L12 TiIr3 in Pm-3m, (211) surface by DFT-r2SCAN → γ$_{surf}$ 3.13 J/m²
Ca$_{2}$Al$_{7}$(11-20) surface in #166 by DFT (LDA) → γ$_{surf}$ 1.03 J/m²
Sn15GeH64 in P1, (1-20) surface by r²SCAN+rVV10 → γ$_{surf}$ 0.09 J/m²
Bi$_{3}$SbTe$_{6}$(1 0 -3) surface in #11 by r²SCAN+D4 → γ$_{surf}$ 0.21 J/m²
Mn$_{3}$Pd$_{7}$(1 1 1) surface in #12 by DFT-r2SCAN → γ$_{surf}$ 1.79 J/m²
Cu$_{4}$GeP$_{8}$(2 3 1) surface in #88 by r²SCAN+rVV10 → γ$_{surf}$ 1.04 J/m²
YZrRu$_{2}$(2 1 1) surface in #123 by DFT-PBEsol → γ$_{surf}$ 2.22 J/m²
Pb$_{4}$Sn$_{11}$VTe$_{16}$(2 0 -1) surface in #8 by r²SCAN+rVV10 → γ$_{surf}$ 0.35 J/m²
Ra$_{3}$GeO$_{5}$(1 0 1) surface in #140 by DFT-r2SCAN (remark: may be polar) → γ$_{surf}$ 1.24 J/m²
C$_{6}$ON$_{4}$(1 0 2) surface in #14 by r²SCAN+rVV10 → γ$_{surf}$ 0.16 J/m²
CeIr$_{3}$B$_{2}$(20-21) surface in #191 by DFT-r2SCAN → γ$_{surf}$ 1.87 J/m²
LuCuGa$_{2}$(1 7 0) surface in #63 by DFT-r2SCAN → γ$_{surf}$ 1.26 J/m²